Calculated properties

Calculations on an O vacancy near the interface of amorphous SiO2 on amorphous InGaZnO4 (3.1 Å into the amorphous InGaZnO4 from interface 2, at a site bonded to 1 Ga + 1 In + 1 Zn) with hybrid DFT (HSE06) (remark: one site in one model; a metastable level; the glass itself may hold the carrier; not converged with the cell's size; a lower structure may be missing; this method missed its lab check; includes rebonding) yield a vertical level above valence band of amorphous InGaZnO4 (charge +1 to +2) of 1.02 eV, a relaxation energy after the vertical transition (charge +1 to +2) of 1.42 eV and a mass-weighted displacement ΔQ between the charge states (+2/+1) of 8.9 amu^½ Å.
Calculations on H_i point defect near the interface of a-Al2O3 on a-InGaZnO4 (5.2 Å into the amorphous Al2O3 from interface 2, bonded to 1 O at charge +1, bonded to 1 Al at charge -1) with hybrid DFT (HSE06) (remark: one site in one model; a metastable level; this method missed its lab check; includes rebonding) yield a vertical level above valence band of amorphous InGaZnO4 (charge -1 to 0) of 0.22 eV, a relaxation energy after the vertical transition (charge -1 to 0) of 1.69 eV and a mass-weighted displacement ΔQ between the charge states (0/-1) of 15.8 amu^½ Å.